DFT results

Compound, Case, Theory, Remark, Result
O3 on α-cristobalite SiO2(101) with 4.9 single silanols per nm², "not dissociated, surface concentration 0.61E14 cm-2", r2SCAN+rVV10, -, d_min(H···O) for O-H···O hydrogen bonds donated by the surface 2.06 angstrom; largest adsorption-induced change in O-O bond length 0.007 angstrom
"tricarbonyl(1,3-cyclohexadiene)ruthenium adsorbed on TiN(111), with a full layer of O in the places of the next N, and H on one O in three", "coverage 1.08 per nm², intact", r2SCAN+rVV10, an idealized termination, d_min(H···O) for O-H···O hydrogen bonds donated by the surface 2.25 angstrom; largest change in Ru-C bond length on adsorption 0.025 angstrom
"SiH3(NMe2) adsorbed on Ge(100)-(2×1), with one OH and one H on each dimer, and every OH on the same side of the row", "not dissociated, surface concentration 0.78E14 cm-2", r2SCAN+rVV10, "at best metastable, as a reacted form is lower in r2SCAN+rVV10", shortest H···N hydrogen-bond distance (surface O-H donor) 1.73 angstrom; largest change in Si-N bond length on adsorption 0.045 angstrom; largest change in Si-H bond length on adsorption -0.011 angstrom
"TiCp(OMe)3 adsorbed on hydroxylated α-Al2O3(0001), with 15.3 bridging OH per nm²", "coverage 0.73 per nm², intact", r2SCAN+rVV10, -, d_min(H···O) for O-H···O hydrogen bonds donated by the surface 1.80 angstrom; largest change in Ti-O bond length on adsorption 0.023 angstrom; largest change in Ti-C bond length on adsorption 0.021 angstrom; largest change in C-O bond length on adsorption 0.019 angstrom
"Si(OEt)4 adsorbed on hydroxylated wurtzite ZnO(10-10), with 3.0 terminal OH, 3.0 bridging OH and 3.0 H2O per nm²", "not dissociated, surface concentration 0.75E14 cm-2", r2SCAN+rVV10, -, d_min(H···O) for O-H···O hydrogen bonds donated by the surface 1.88 angstrom
EtSH adsorbed on β-Si3N4(0001) with 6.0 F and 6.0 NH per nm², "not dissociated, surface concentration 0.67E14 cm-2", r2SCAN+rVV10, -, shortest H···S hydrogen-bond distance (surface N-H donor) 2.66 angstrom
"Mo(NtBu)2(NMe2)2 adsorbed on 4H-SiC(0001), with one OH on each top Si atom", "coverage 0.56 per nm², intact", r2SCAN+rVV10, an idealized termination, shortest H···N hydrogen-bond distance (surface O-H donor) 1.89 angstrom; largest change in Mo-N bond length on adsorption 0.048 angstrom; largest change in C-N bond length on adsorption 0.018 angstrom; largest change in C-H bond length on adsorption 0.011 angstrom
"SiH2(NEt2)2 adsorbed on hydroxylated rutile SnO2(110), with 4.7 terminal OH and 4.7 bridging OH per nm²", "coverage 0.58 per nm², intact", r2SCAN+rVV10, "the gap nearly closes, so it's sensitive to the cell and method; at best metastable, as a reacted form is lower in r2SCAN+rVV10", shortest H···N hydrogen-bond distance (surface O-H donor) 1.83 angstrom; largest change in Si-N bond length on adsorption 0.048 angstrom; largest change in C-N bond length on adsorption 0.024 angstrom; largest change in Si-H bond length on adsorption -0.010 angstrom
"adsorbed HCl on hydroxylated anatase-TiO2(001), 4.7 terminal OH/nm²", "not dissociated, surface concentration 0.78E14 cm-2", r2SCAN+rVV10, the real surface's reconstruction is left out, "min. d(H···O), H-bond with the adsorbed molecule's Cl-H as the donor 1.50 angstrom; largest change in Cl-H bond length on adsorption 0.093 angstrom"
"acetic acid adsorbed on Si(100)-(2×1), with one F on each dimer atom", "coverage 0.85 per nm², intact", r2SCAN+rVV10, "at best metastable, as a reacted form is lower in r2SCAN+rVV10", "min. d(H···F), H-bond with the adsorbed molecule's O-H as the donor 1.80 angstrom; largest change in C-O bond length on adsorption -0.032 angstrom; largest change in O-H bond length on adsorption 0.008 angstrom; largest adsorption-induced change in C-C bond length -0.007 angstrom"
"SiMe3(NMe2) adsorbed on aminated monoclinic HfO2(001), with 3.8 bridging NH2 and 3.8 bridging OH per nm²", "not dissociated, surface concentration 0.95E14 cm-2", r2SCAN+rVV10, "the surface is metastable, as it has a lower form", d_min(H···N) for N-H···N hydrogen bonds donated by the surface 2.10 angstrom; largest change in Si-N bond length on adsorption 0.010 angstrom
"EtSH adsorbed on amorphous Si2N2O with 1.7 NH2, 3.4 OH and 3.4 NH per nm²", "not dissociated, surface concentration 0.85E14 cm-2", r2SCAN+rVV10, "one small patch, and a learned potential made the glass; the surface is metastable, as it has a lower form", "min. d(H···N), H-bond with the adsorbed molecule's S-H as the donor 2.25 angstrom; largest change in S-H bond length on adsorption 0.012 angstrom"